Simulation summary

[r²SCAN+rVV10] otherwise Br-covered Si(001)-2×1, reaction Ge2H6(g) → GeH3* + GeH3* (dissociative adsorption) at the two atoms of one dimer (bare Si and bare Si), 2.36 nm² cell: ZPE contribution to the surface reaction barrier E_a, referenced to the adsorbed reactant = 0.02 eV, zero-point correction to E_TS, with the separated reactants as the zero of energy = 0.03 eV, change in the pre-reaction adsorption energy on including ZPE = 0.01 eV, ZPE correction to the reaction energy, separated reactants → product = 0.07 eV